{"compound": "MnNi12Ge3", "space_group": "P4/mmm, tetragonal", "method": "r²SCAN", "Ge 4p orbital occupancy per atom": 3.1, "germanium 4p band centre (filled states only, Fermi level at zero) [eV]": -4.97}
{"compound": "C48H26S2", "space_group": "C2", "method": "r2SCAN+rVV10", "C 2p orbital occupancy per atom": 3.1, "H 1s orbital occupancy per atom": 0.7, "centroid of the occupied H 1s PDOS (E_VBM = 0) [eV]": -6.34, "S 3p orbital occupancy per atom": 3.8, "centroid of the occupied S 3p PDOS (E_VBM = 0) [eV]": -4.07}
{"compound": "C14H19CrNO2S2", "space_group": "P-1, triclinic", "method": "r2SCAN+rVV10", "N 2p orbital occupancy per atom": 3.4, "centroid of the occupied N 2p PDOS (E_VBM = 0) [eV]": -6.36, "H 1s orbital occupancy per atom": 0.7, "centroid of the occupied H 1s PDOS (E_VBM = 0) [eV]": -5.95, "Cr 3d orbital occupancy per atom": 5.1, "centroid of the occupied Cr 3d PDOS (E_VBM = 0) [eV]": -1.88}
{"compound": "Sr3SiCl2", "space_group": "Immm, orthorhombic", "method": "r2SCAN+rVV10", "Si 3p orbital occupancy per atom": 4.5, "centroid of the occupied Si 3p PDOS (E_VBM = 0) [eV]": -1.07, "Cl 3p orbital occupancy per atom": 5.8, "centroid of the occupied Cl 3p PDOS (E_VBM = 0) [eV]": -6.51}
{"compound": "CaNi2Zn4", "space_group": "I4/mmm, tetragonal", "method": "r²SCAN", "Ni 3d orbital occupancy per atom": 9.0, "nickel 3d band centre (filled states only, Fermi level at zero) [eV]": -1.57, "Zn 3d orbital occupancy per atom": 10, "zinc 3d band centre (filled states only, Fermi level at zero) [eV]": -7.47}
{"compound": "Sc6SnAs3P2", "space_group": "C2/m, monoclinic", "method": "r²SCAN", "As 4s orbital occupancy per atom": 1.6, "arsenic 4s band centre (filled states only, Fermi level at zero) [eV]": -10.64, "As 4p orbital occupancy per atom": 4.0, "arsenic 4p band centre (filled states only, Fermi level at zero) [eV]": -2.55, "P 3p orbital occupancy per atom": 4.1, "phosphorus 3p band centre (filled states only, Fermi level at zero) [eV]": -2.65}
{"compound": "A-site-ordered perovskite AgCu3V4O12", "method": "r²SCAN", "Ag 4d orbital occupancy per atom": 9.9, "silver 4d band centre (filled states only, Fermi level at zero) [eV]": -2.21, "Cu 3d orbital occupancy per atom": 9.3, "copper 3d band centre (filled states only, Fermi level at zero) [eV]": -2.31, "V 3d orbital occupancy per atom": 3.0, "vanadium 3d band centre (filled states only, Fermi level at zero) [eV]": -4.22}
{"compound": "PdAu2Sn3", "space_group": "R-3c", "method": "r²SCAN", "Pd 4d orbital occupancy per atom": 9.3, "palladium 4d band centre (filled states only, Fermi level at zero) [eV]": -3.37, "Au 5d orbital occupancy per atom": 9.6, "gold 5d band centre (filled states only, Fermi level at zero) [eV]": -5.30, "Sn 5s orbital occupancy per atom": 1.6, "tin 5s band centre (filled states only, Fermi level at zero) [eV]": -7.27}
{"compound": "TiPdAs", "space_group": "P-62m, hexagonal", "method": "r²SCAN", "Ti 3d orbital occupancy per atom": 2.9, "titanium 3d band centre (filled states only, Fermi level at zero) [eV]": -2.06, "Pd 4d orbital occupancy per atom": 9.1, "palladium 4d band centre (filled states only, Fermi level at zero) [eV]": -4.11, "As 4s orbital occupancy per atom": 1.6, "arsenic 4s band centre (filled states only, Fermi level at zero) [eV]": -12.66}
{"compound": "Ca7Sn2GeN2", "space_group": "Cmmm, orthorhombic", "method": "r²SCAN", "Ge 4p orbital occupancy per atom": 4.4, "germanium 4p band centre (filled states only, Fermi level at zero) [eV]": -1.28, "N 2p orbital occupancy per atom": 4.9, "nitrogen 2p band centre (filled states only, Fermi level at zero) [eV]": -2.33}
{"compound": "TiCuSn2", "space_group": "P4/nmm, tetragonal", "method": "r²SCAN", "Ti 3d orbital occupancy per atom": 3.0, "titanium 3d band centre (filled states only, Fermi level at zero) [eV]": -1.48, "Cu 3d orbital occupancy per atom": 9.7, "copper 3d band centre (filled states only, Fermi level at zero) [eV]": -3.33, "Sn 5s orbital occupancy per atom": 1.4, "tin 5s band centre (filled states only, Fermi level at zero) [eV]": -7.70}
{"compound": "Sc2FeSnC", "space_group": "P4/mmm, tetragonal", "method": "r²SCAN", "Sn 5p orbital occupancy per atom": 3.3, "tin 5p band centre (filled states only, Fermi level at zero) [eV]": -2.76, "C 2p orbital occupancy per atom": 3.6, "carbon 2p band centre (filled states only, Fermi level at zero) [eV]": -3.46}
{"compound": "Ni4Cu3Ge", "space_group": "Pmma, orthorhombic", "method": "r²SCAN", "Ge 4p orbital occupancy per atom": 3.2, "germanium 4p band centre (filled states only, Fermi level at zero) [eV]": -4.83}
{"compound": "Pd8Bi2Se", "space_group": "Immm", "method": "r²SCAN", "Se 4p orbital occupancy per atom": 4.2, "selenium 4p band centre (filled states only, Fermi level at zero) [eV]": -5.65}
{"compound": "Fr2TcCl6", "space_group": "Fm-3m, cubic", "method": "r2SCAN+rVV10", "Tc 4d orbital occupancy per atom": 5.1, "centroid of the occupied Tc 4d PDOS (E_VBM = 0) [eV]": -2.68, "Cl 3p orbital occupancy per atom": 5.5, "centroid of the occupied Cl 3p PDOS (E_VBM = 0) [eV]": -1.91}
{"compound": "InF", "space_group": "Pbcm, orthorhombic", "method": "r2SCAN+rVV10", "In 5s orbital occupancy per atom": 1.5, "centroid of the occupied In 5s PDOS (E_VBM = 0) [eV]": -3.31, "In 5p orbital occupancy per atom": 0.8, "centroid of the occupied In 5p PDOS (E_VBM = 0) [eV]": -4.45, "F 2p orbital occupancy per atom": 5.5, "centroid of the occupied F 2p PDOS (E_VBM = 0) [eV]": -5.98}